Relaxed structures from a DFT study of Sn on Ti's site at the prismatic ⟨a⟩ edge dislocation in Ti (P63/mmc)

They can include metastable forms and reference structures, such as a clean host or a free molecule. Learned potentials proposed many of the starting structures, and made any amorphous part.

The defect in the dipole's cell (SnTi647), relaxed in PBEsol with the first 424 atoms held:
648
Lattice="39.0903 0 0 1.3669 30.2865 0 0 0 9.1859" pbc="T T T"
Ti 2.349 1.72 0.001
Ti 17.387 1.731 0.001
Ti 5.351 1.794 0.001
Ti 8.366 1.8 0.001
Ti 11.387 1.804 0.001
Ti 14.396 1.802 0.001
Ti 0.764 4.079 0.001
Ti 18.945 4.115 0.001
Ti 3.854 4.269 0.001
Ti 6.862 4.295 0.001
Ti 9.87 4.295 0.001
Ti 12.877 4.305 0.001
Ti 15.878 4.289 0.001
Ti 38.282 6.525 0.001
Ti 2.228 6.642 0.002
Ti 20.506 6.574 0.001
Ti 17.483 6.685 0.001
Ti 5.391 6.898 0.001
Ti 8.375 6.884 0.002
Ti 11.351 6.891 0.001
Ti 14.333 6.92 0.001
Ti 33.71 8.913 0.002
Ti 25.071 8.961 0.001
Ti 36.578 9 0.001
Ti 22.211 9.059 0.001
Ti 39.423 9.109 0.001
Ti 19.377 9.171 0.001
Ti 3.113 9.296 0.001
Ti 16.602 9.344 0.001
Ti 5.839 9.607 0.001
Ti 8.523 9.632 0
Ti 11.192 9.638 0.001
Ti 13.875 9.627 0
Ti 29.385 11.42 0.002
Ti 32.224 11.43 0.001
Ti 26.554 11.479 0.002
Ti 35.054 11.508 0.001
Ti 23.729 11.575 0.001
Ti 37.869 11.627 0.001
Ti 20.923 11.703 0.001
Ti 1.561 11.802 0.001
Ti 18.141 11.864 0.001
Ti 4.327 12.024 0.001
Ti 15.372 12.058 0
Ti 7.117 12.158 0
Ti 9.85 12.176 0
Ti 12.583 12.172 0
Ti 27.993 14.013 0.002
Ti 30.789 13.971 0.002
Ti 33.586 14.032 0.001
Ti 25.189 14.102 0.001
Ti 36.386 14.142 0.001
Ti 22.401 14.231 0.001
Ti 39.161 14.312 0.001
Ti 19.621 14.385 0.001
Ti 2.85 14.49 0
Ti 16.836 14.532 0
Ti 5.649 14.619 0
Ti 14.035 14.642 0
Ti 8.451 14.713 0
Ti 11.234 14.721 0
Ti 26.632 16.627 0.002
Ti 29.41 16.57 0.002
Ti 32.143 16.573 0.002
Ti 34.924 16.655 0.001
Ti 23.858 16.759 0.001
Ti 37.693 16.821 0.001
Ti 21.082 16.904 0.001
Ti 1.383 16.986 0.001
Ti 18.288 17.035 0.001
Ti 4.19 17.102 0
Ti 15.478 17.134 0
Ti 7.008 17.199 0
Ti 12.66 17.216 0
Ti 9.834 17.254 0
Ti 22.557 19.407 0.001
Ti 19.756 19.527 0.001
Ti 38.987 19.47 0.001
Ti 2.712 19.585 0
Ti 16.933 19.626 0.001
Ti 5.546 19.679 0
Ti 8.393 19.742 0
Ti 14.098 19.705 0
Ti 11.25 19.751 0
Ti 1.205 22.046 0.001
Ti 21.252 21.999 0.001
Ti 4.048 22.139 0
Ti 18.423 22.095 0.001
Ti 6.919 22.209 0
Ti 9.806 22.24 0
Ti 12.693 22.23 0
Ti 15.567 22.177 0
Ti 17.145 24.63 0.001
Ti 5.343 24.656 0.001
Ti 8.299 24.703 0.001
Ti 11.252 24.716 0.001
Ti 14.201 24.69 0
Ti 3.774 27.076 0.001
Ti 6.763 27.138 0.001
Ti 15.732 27.129 0.001
Ti 18.709 27.059 0.001
Ti 9.754 27.17 0.001
Ti 12.748 27.167 0.001
Ti 5.241 29.573 0.001
Ti 8.236 29.614 0.001
Ti 11.249 29.623 0.001
Ti 14.257 29.614 0.001
Ti 17.243 29.571 0.001
Ti 3.864 1.004 2.298
Ti 6.856 1.041 2.298
Ti 9.875 1.048 2.298
Ti 12.889 1.037 2.298
Ti 15.872 0.995 2.297
Ti 2.346 3.454 2.298
Ti 5.339 3.489 2.298
Ti 8.357 3.471 2.298
Ti 11.383 3.473 2.298
Ti 14.395 3.491 2.297
Ti 17.376 3.454 2.297
Ti 0.678 5.772 2.298
Ti 19.022 5.796 2.297
Ti 3.771 5.925 2.298
Ti 6.843 5.861 2.298
Ti 9.865 5.852 2.298
Ti 12.887 5.869 2.298
Ti 15.95 5.94 2.297
Ti 23.627 8.146 2.298
Ti 20.787 8.239 2.297
Ti 38.002 8.199 2.298
Ti 1.756 8.311 2.298
Ti 7.156 8.42 2.299
Ti 9.861 8.409 2.297
Ti 12.566 8.43 2.298
Ti 17.958 8.35 2.297
Ti 4.507 8.522 2.297
Ti 15.214 8.545 2.297
Ti 27.948 10.547 2.298
Ti 30.805 10.533 2.298
Ti 25.107 10.613 2.298
Ti 33.66 10.571 2.298
Ti 22.278 10.708 2.297
Ti 36.501 10.655 2.298
Ti 19.467 10.822 2.297
Ti 39.325 10.765 2.298
Ti 3.027 10.933 2.298
Ti 8.491 11.031 2.296
Ti 11.216 11.036 2.297
Ti 16.682 10.976 2.297
Ti 5.783 11.106 2.297
Ti 13.925 11.126 2.296
Ti 29.373 13.038 2.298
Ti 26.55 13.103 2.298
Ti 32.21 13.051 2.298
Ti 35.032 13.135 2.298
Ti 23.738 13.198 2.298
Ti 37.844 13.247 2.298
Ti 20.94 13.322 2.297
Ti 1.539 13.408 2.297
Ti 18.159 13.468 2.297
Ti 4.312 13.583 2.297
Ti 15.382 13.616 2.296
Ti 7.101 13.678 2.296
Ti 9.845 13.676 2.296
Ti 12.59 13.691 2.296
Ti 30.781 15.542 2.298
Ti 27.98 15.594 2.298
Ti 33.584 15.617 2.298
Ti 25.184 15.696 2.298
Ti 36.382 15.738 2.298
Ti 22.398 15.835 2.297
Ti 39.16 15.911 2.297
Ti 19.62 15.993 2.297
Ti 2.842 16.089 2.297
Ti 16.836 16.133 2.297
Ti 5.642 16.208 2.297
Ti 14.029 16.231 2.296
Ti 8.444 16.283 2.297
Ti 11.225 16.29 2.296
Ti 23.875 18.347 2.297
Ti 37.671 18.414 2.297
Ti 21.103 18.517 2.297
Ti 1.352 18.601 2.297
Ti 4.16 18.729 2.297
Ti 18.306 18.656 2.297
Ti 6.988 18.82 2.297
Ti 12.653 18.835 2.297
Ti 15.484 18.76 2.297
Ti 9.82 18.866 2.297
Ti 2.621 21.239 2.297
Ti 19.839 21.173 2.297
Ti 5.482 21.335 2.297
Ti 16.987 21.277 2.297
Ti 8.358 21.395 2.297
Ti 11.242 21.402 2.297
Ti 14.12 21.357 2.297
Ti 3.851 23.811 2.297
Ti 15.668 23.847 2.297
Ti 18.626 23.76 2.297
Ti 6.816 23.886 2.297
Ti 9.772 23.919 2.297
Ti 12.721 23.905 2.297
Ti 5.279 26.346 2.297
Ti 17.201 26.312 2.297
Ti 8.265 26.399 2.297
Ti 11.247 26.414 2.297
Ti 14.226 26.38 2.297
Ti 3.764 28.789 2.297
Ti 6.75 28.849 2.297
Ti 15.731 28.833 2.297
Ti 18.706 28.764 2.297
Ti 9.744 28.885 2.297
Ti 12.745 28.879 2.297
Ti 2.349 1.72 4.594
Ti 17.387 1.73 4.594
Ti 5.351 1.794 4.594
Ti 8.366 1.8 4.594
Ti 11.387 1.803 4.594
Ti 14.396 1.802 4.594
Ti 0.764 4.079 4.594
Ti 18.945 4.115 4.594
Ti 3.854 4.269 4.594
Ti 6.862 4.295 4.594
Ti 9.87 4.295 4.594
Ti 12.877 4.305 4.594
Ti 15.878 4.289 4.594
Ti 38.282 6.525 4.594
Ti 2.228 6.642 4.595
Ti 20.506 6.574 4.594
Ti 17.483 6.685 4.594
Ti 5.39 6.898 4.594
Ti 8.375 6.884 4.595
Ti 11.351 6.89 4.594
Ti 14.332 6.92 4.594
Ti 33.71 8.913 4.595
Ti 25.071 8.961 4.594
Ti 36.578 9 4.594
Ti 22.211 9.059 4.594
Ti 39.423 9.109 4.594
Ti 19.377 9.171 4.594
Ti 3.113 9.296 4.594
Ti 16.602 9.344 4.594
Ti 5.839 9.607 4.594
Ti 8.523 9.632 4.593
Ti 11.192 9.638 4.594
Ti 13.875 9.628 4.593
Ti 29.385 11.419 4.595
Ti 32.224 11.43 4.594
Ti 26.554 11.479 4.594
Ti 35.054 11.508 4.594
Ti 23.729 11.575 4.594
Ti 37.869 11.626 4.594
Ti 20.923 11.703 4.594
Ti 1.561 11.802 4.594
Ti 18.142 11.864 4.594
Ti 4.327 12.024 4.593
Ti 15.372 12.058 4.593
Ti 7.117 12.158 4.593
Ti 9.85 12.176 4.593
Ti 12.583 12.172 4.593
Ti 27.993 14.013 4.594
Ti 30.789 13.971 4.595
Ti 33.586 14.032 4.594
Ti 25.189 14.102 4.594
Ti 36.386 14.142 4.594
Ti 22.401 14.23 4.594
Ti 39.161 14.313 4.594
Ti 19.621 14.385 4.594
Ti 2.85 14.49 4.593
Ti 16.836 14.532 4.593
Ti 5.649 14.619 4.593
Ti 14.035 14.642 4.593
Ti 8.451 14.714 4.593
Ti 11.234 14.721 4.593
Ti 26.632 16.627 4.595
Ti 29.41 16.569 4.595
Ti 32.143 16.573 4.595
Ti 34.924 16.655 4.594
Ti 23.858 16.759 4.594
Ti 37.693 16.821 4.594
Ti 21.082 16.904 4.594
Ti 1.383 16.986 4.594
Ti 18.288 17.035 4.594
Ti 4.19 17.102 4.593
Ti 15.478 17.134 4.593
Ti 7.008 17.199 4.593
Ti 12.66 17.216 4.593
Ti 9.834 17.254 4.593
Ti 22.557 19.407 4.594
Ti 19.756 19.527 4.594
Ti 38.987 19.47 4.594
Ti 2.712 19.585 4.593
Ti 16.933 19.626 4.593
Ti 5.546 19.679 4.593
Ti 8.393 19.742 4.593
Ti 14.098 19.705 4.593
Ti 11.25 19.751 4.593
Ti 1.205 22.046 4.594
Ti 21.252 21.999 4.594
Ti 4.048 22.139 4.593
Ti 18.423 22.095 4.593
Ti 6.919 22.209 4.593
Ti 9.806 22.24 4.593
Ti 12.693 22.23 4.593
Ti 15.567 22.177 4.593
Ti 17.145 24.63 4.593
Ti 5.343 24.656 4.594
Ti 8.299 24.703 4.593
Ti 11.252 24.716 4.593
Ti 14.201 24.69 4.593
Ti 3.774 27.076 4.594
Ti 6.763 27.138 4.594
Ti 15.732 27.129 4.594
Ti 18.709 27.059 4.594
Ti 9.754 27.17 4.594
Ti 12.748 27.167 4.594
Ti 5.241 29.573 4.594
Ti 8.236 29.614 4.594
Ti 11.249 29.623 4.594
Ti 14.257 29.615 4.594
Ti 17.243 29.571 4.594
Ti 3.864 1.004 6.89
Ti 6.856 1.041 6.891
Ti 9.875 1.048 6.891
Ti 12.889 1.037 6.89
Ti 15.872 0.995 6.89
Ti 2.346 3.454 6.891
Ti 5.339 3.489 6.891
Ti 8.357 3.471 6.891
Ti 11.383 3.473 6.891
Ti 14.395 3.491 6.89
Ti 17.376 3.454 6.89
Ti 0.678 5.773 6.891
Ti 19.022 5.796 6.89
Ti 3.771 5.925 6.891
Ti 6.843 5.861 6.89
Ti 9.865 5.852 6.891
Ti 12.887 5.869 6.891
Ti 15.95 5.94 6.89
Ti 23.627 8.146 6.891
Ti 20.787 8.239 6.89
Ti 38.002 8.199 6.891
Ti 1.756 8.311 6.891
Ti 7.156 8.42 6.893
Ti 9.861 8.409 6.89
Ti 12.566 8.43 6.89
Ti 17.958 8.35 6.89
Ti 4.507 8.522 6.89
Ti 15.214 8.545 6.89
Ti 27.948 10.547 6.891
Ti 30.805 10.533 6.891
Ti 25.107 10.613 6.891
Ti 33.66 10.571 6.891
Ti 22.278 10.708 6.89
Ti 36.501 10.655 6.891
Ti 19.467 10.822 6.89
Ti 39.325 10.765 6.891
Ti 3.027 10.933 6.891
Ti 8.491 11.031 6.889
Ti 11.216 11.037 6.89
Ti 16.682 10.977 6.89
Ti 5.783 11.106 6.89
Ti 13.925 11.126 6.889
Ti 29.373 13.038 6.891
Ti 26.55 13.103 6.891
Ti 32.21 13.051 6.891
Ti 35.033 13.135 6.891
Ti 23.738 13.198 6.891
Ti 37.844 13.247 6.891
Ti 20.94 13.322 6.89
Ti 1.539 13.408 6.89
Ti 18.159 13.468 6.89
Ti 4.312 13.583 6.89
Ti 15.382 13.616 6.889
Ti 7.101 13.678 6.889
Ti 9.845 13.676 6.89
Ti 12.59 13.691 6.889
Ti 30.781 15.542 6.891
Ti 27.98 15.594 6.891
Ti 33.584 15.617 6.891
Ti 25.184 15.696 6.891
Ti 36.382 15.738 6.891
Ti 22.398 15.835 6.89
Ti 39.16 15.911 6.89
Ti 19.62 15.993 6.89
Ti 2.842 16.089 6.89
Ti 16.835 16.133 6.89
Ti 5.642 16.209 6.89
Ti 14.029 16.231 6.89
Ti 8.444 16.283 6.89
Ti 11.226 16.29 6.89
Ti 23.875 18.347 6.89
Ti 37.67 18.414 6.89
Ti 21.103 18.517 6.89
Ti 1.352 18.601 6.89
Ti 4.16 18.729 6.89
Ti 18.306 18.656 6.89
Ti 6.988 18.82 6.89
Ti 12.653 18.835 6.89
Ti 15.484 18.76 6.89
Ti 9.82 18.866 6.89
Ti 2.621 21.239 6.89
Ti 19.839 21.173 6.89
Ti 5.482 21.335 6.89
Ti 16.987 21.277 6.89
Ti 8.358 21.395 6.89
Ti 11.242 21.402 6.89
Ti 14.12 21.357 6.89
Ti 3.851 23.811 6.89
Ti 15.668 23.847 6.89
Ti 18.626 23.76 6.89
Ti 6.816 23.886 6.89
Ti 9.772 23.919 6.89
Ti 12.721 23.905 6.89
Ti 5.279 26.346 6.89
Ti 17.201 26.312 6.89
Ti 8.265 26.399 6.89
Ti 11.247 26.414 6.89
Ti 14.226 26.38 6.89
Ti 3.764 28.789 6.89
Ti 6.75 28.849 6.89
Ti 15.731 28.832 6.89
Ti 18.706 28.764 6.89
Ti 9.744 28.885 6.89
Ti 12.745 28.879 6.89
Ti 26.403 1.411 0.004
Ti 32.373 1.403 0.005
Ti 23.414 1.483 0.004
Ti 35.37 1.466 0.004
Ti 20.427 1.572 0.001
Ti 38.373 1.55 0
Ti 27.892 3.887 0.001
Ti 30.875 3.877 0.002
Ti 21.939 4.013 0.001
Ti 36.847 3.979 0.002
Ti 26.431 6.402 0.002
Ti 29.382 6.367 -0.001
Ti 32.338 6.378 0.002
Ti 35.301 6.434 0.002
Ti 23.479 6.477 0.002
Ti 27.943 8.895 0.002
Ti 30.827 8.878 0.002
Ti 28.068 19.145 0.002
Ti 33.468 19.15 0.001
Ti 30.769 19.244 0.002
Ti 25.329 19.259 0.001
Ti 36.209 19.303 0.002
Ti 34.74 21.735 0.001
Ti 24.061 21.885 0.002
Ti 37.468 21.93 0.002
Ti 26.175 24.323 0.002
Ti 35.369 24.329 0.002
Ti 29.228 24.418 -0.001
Ti 32.303 24.42 0.001
Ti 23.077 24.451 -0.001
Ti 38.481 24.479 -0.001
Ti 2.382 24.583 0.001
Ti 20.095 24.551 0.001
Ti 24.716 26.789 0.001
Ti 36.819 26.792 0.002
Ti 21.694 26.95 0.002
Ti 39.864 26.968 0.002
Ti 35.276 29.254 -0.001
Ti 2.238 29.481 0.002
Ti 20.233 29.478 0.001
Ti 24.886 0.681 2.296
Ti 27.897 0.669 2.297
Ti 30.868 0.67 2.296
Ti 33.886 0.681 2.298
Ti 21.888 0.765 2.297
Ti 36.896 0.769 2.298
Ti 0.866 0.936 2.297
Ti 18.855 0.922 2.297
Ti 26.383 3.131 2.296
Ti 29.379 3.114 2.297
Ti 32.378 3.126 2.298
Ti 23.408 3.19 2.297
Ti 35.362 3.181 2.298
Ti 20.415 3.292 2.297
Ti 38.37 3.281 2.298
Ti 24.951 5.615 2.297
Ti 27.902 5.578 2.298
Ti 30.853 5.573 2.297
Ti 33.812 5.599 2.298
Ti 21.999 5.694 2.297
Ti 36.777 5.67 2.298
Ti 29.377 8.045 2.298
Ti 26.492 8.074 2.297
Ti 32.268 8.058 2.298
Ti 35.147 8.11 2.298
Ti 29.41 18.086 2.298
Ti 32.135 18.092 2.298
Ti 26.64 18.167 2.298
Ti 34.911 18.2 2.297
Ti 28.112 20.611 2.298
Ti 33.42 20.623 2.297
Ti 30.764 20.654 2.298
Ti 25.405 20.861 2.296
Ti 36.124 20.92 2.298
Ti 22.653 21.047 2.297
Ti 38.883 21.116 2.298
Ti 27.785 23.336 2.298
Ti 33.748 23.347 2.298
Ti 30.766 23.43 2.297
Ti 24.631 23.547 2.298
Ti 36.925 23.595 2.297
Ti 21.603 23.66 2.297
Ti 39.959 23.714 2.297
Ti 26.219 25.961 2.297
Ti 29.197 25.981 2.298
Ti 32.324 25.982 2.296
Ti 35.309 25.978 2.298
Ti 23.163 26.12 2.296
Ti 20.174 26.228 2.297
Ti 38.386 26.161 2.298
Ti 2.295 26.269 2.297
Sn 30.758 28.438 2.297
Ti 24.723 28.517 2.297
Ti 27.716 28.451 2.295
Ti 33.797 28.457 2.299
Ti 36.798 28.53 2.297
Ti 21.697 28.67 2.297
Ti 39.849 28.7 2.297
Ti 26.404 1.411 4.59
Ti 29.387 1.423 4.63
Ti 32.371 1.403 4.591
Ti 23.414 1.483 4.591
Ti 35.371 1.466 4.591
Ti 20.427 1.572 4.595
Ti 38.373 1.55 4.595
Ti 24.919 3.927 4.596
Ti 27.892 3.886 4.593
Ti 30.876 3.879 4.593
Ti 33.856 3.904 4.597
Ti 21.939 4.013 4.594
Ti 36.847 3.979 4.594
Ti 26.431 6.402 4.593
Ti 29.382 6.367 4.596
Ti 32.338 6.379 4.593
Ti 35.301 6.434 4.594
Ti 23.479 6.477 4.594
Ti 27.942 8.895 4.594
Ti 30.827 8.878 4.594
Ti 28.068 19.145 4.595
Ti 33.468 19.15 4.594
Ti 30.77 19.244 4.594
Ti 25.329 19.259 4.594
Ti 36.209 19.303 4.593
Ti 26.779 21.726 4.591
Ti 34.74 21.734 4.596
Ti 24.061 21.885 4.592
Ti 29.419 21.862 4.595
Ti 32.106 21.867 4.592
Ti 37.468 21.93 4.593
Ti 26.177 24.324 4.592
Ti 35.368 24.328 4.593
Ti 29.23 24.419 4.594
Ti 32.303 24.422 4.596
Ti 23.077 24.451 4.595
Ti 38.481 24.479 4.595
Ti 2.382 24.583 4.593
Ti 20.095 24.551 4.593
Ti 24.714 26.789 4.593
Ti 27.667 26.769 4.614
Ti 33.855 26.765 4.614
Ti 36.817 26.792 4.593
Ti 21.694 26.949 4.592
Ti 39.864 26.968 4.593
Ti 29.232 29.192 4.624
Ti 32.284 29.197 4.625
Ti 23.262 29.325 4.597
Ti 26.246 29.258 4.595
Ti 35.278 29.252 4.596
Ti 38.272 29.318 4.597
Ti 2.238 29.481 4.593
Ti 20.233 29.478 4.593
Ti 30.774 26.757 4.661
Ti 27.858 0.644 6.888
Ti 30.909 0.644 6.893
Ti 24.876 0.688 6.888
Ti 33.894 0.69 6.891
Ti 21.89 0.767 6.89
Ti 36.893 0.77 6.89
Ti 0.866 0.935 6.89
Ti 18.856 0.921 6.89
Ti 26.397 3.121 6.89
Ti 29.38 3.128 6.89
Ti 32.363 3.117 6.891
Ti 23.403 3.186 6.89
Ti 35.368 3.177 6.891
Ti 20.412 3.293 6.89
Ti 38.373 3.283 6.89
Ti 24.952 5.618 6.89
Ti 27.896 5.578 6.89
Ti 30.859 5.573 6.891
Ti 33.811 5.602 6.891
Ti 22.001 5.695 6.89
Ti 36.776 5.67 6.891
Ti 29.377 8.047 6.891
Ti 26.493 8.074 6.891
Ti 32.267 8.057 6.891
Ti 35.147 8.11 6.891
Ti 29.411 18.086 6.891
Ti 32.134 18.091 6.891
Ti 26.639 18.166 6.891
Ti 34.911 18.2 6.89
Ti 28.109 20.609 6.891
Ti 30.765 20.649 6.89
Ti 33.42 20.623 6.89
Ti 25.404 20.86 6.889
Ti 36.125 20.917 6.89
Ti 22.653 21.047 6.89
Ti 38.883 21.117 6.891
Ti 27.782 23.342 6.89
Ti 30.767 23.43 6.891
Ti 33.752 23.354 6.891
Ti 24.629 23.541 6.89
Ti 36.926 23.589 6.89
Ti 21.599 23.659 6.89
Ti 39.963 23.713 6.89
Ti 26.204 25.951 6.889
Ti 29.213 25.98 6.887
Ti 32.311 25.985 6.894
Ti 35.322 25.967 6.891
Ti 23.159 26.124 6.89
Ti 20.174 26.227 6.89
Ti 38.389 26.166 6.89
Ti 2.295 26.268 6.89
Ti 24.737 28.509 6.889
Ti 27.715 28.465 6.891
Ti 30.754 28.493 6.889
Ti 33.798 28.467 6.891
Ti 36.785 28.523 6.891
Ti 21.693 28.668 6.89
Ti 39.852 28.698 6.89
Ti 30.755 26.756 9.119
Ti 29.385 1.425 9.15
Ti 24.918 3.927 9.184
Ti 33.856 3.905 9.184
Ti 26.78 21.726 9.184
Ti 29.419 21.862 9.184
Ti 32.105 21.866 9.185
Ti 27.669 26.765 9.166
Ti 33.859 26.767 9.168
Ti 29.236 29.199 9.157
Ti 32.285 29.19 9.155
Ti 23.262 29.325 9.183
Ti 26.244 29.258 9.184
Ti 38.272 29.318 9.184
